First-principles data

- CuAuBr2 (space group R-3m): PET-OMat-S (machine-learned potential) lowest optical phonon at the zone centre (negative if imaginary) -54.33 cm⁻¹
- Sb2Te3, sheet: SevenNet-l3i5 (machine-learned potential) lowest optical phonon at the zone centre (negative if imaginary) 37.41 cm⁻¹
- cubic GeSi7 (space group P-43m), +1% uniaxial strain parallel to [111]: DFT-PBE lowest optical phonon at the zone centre (negative if imaginary) 119.8 cm⁻¹
- CuAu-ordered Ga2AsSb (space group P-4m2), (001) plane strained biaxially by +2.4%, remaining dimensions unchanged: DFT-r2SCAN lowest optical phonon at the zone centre (negative if imaginary) 70.73 cm⁻¹
- CuPt-ordered InGaSb2 (space group R3m), (0001) plane strained biaxially by +1.5%, remaining dimensions unchanged: DFT-PBEsol lowest optical phonon at the zone centre (negative if imaginary) 37.11 cm⁻¹
- Hg2PbS2Se (space group I-4m2): DFT-PBE lowest optical phonon at the zone centre (negative if imaginary) 11.25 cm⁻¹
- ScInN2 (space group R-3m), -1.5% uniaxial strain along [0001]: DFT-PBE lowest optical phonon at the zone centre (negative if imaginary) 130.5 cm⁻¹, mean electronic relative permittivity 9.203, long-wavelength refractive index (mean over directions) 3.034, birefringence (extraordinary less ordinary index) -0.106
- 4H-ZnS (space group P63mc), -2.25% biaxial strain in the (0001) plane: PBE+D3(BJ) lowest optical phonon at the zone centre (negative if imaginary) 59.88 cm⁻¹
- trigonal Ge2Sc2Te5 (space group P-3m1): rVV10 lowest optical phonon at the zone centre (negative if imaginary) -28.85 cm⁻¹
- tetragonal KNaAl2Te4 (space group I422), +3% uniaxial strain parallel to [001]: DFT-r2SCAN lowest optical phonon at the zone centre (negative if imaginary) 23.23 cm⁻¹
- PbZrO3 (space group P4mm): DFT-PBEsol lowest optical phonon at the zone centre (negative if imaginary) -57.10 cm⁻¹, mean electronic relative permittivity 6.199, long-wavelength refractive index (mean over directions) 2.490, birefringence (extraordinary less ordinary index) -0.073 [expt.: PbZrO3 (Pbam): electronic permittivity 4.8, refractive index 2.18 (at 589 nm, middle principal value)]
- trigonal CdHgTe2 (space group P3m1), -3% axial strain along [11-20] at fixed cross-section: Stillinger-Weber (force field) lowest optical phonon at the zone centre (negative if imaginary) 44.88 cm⁻¹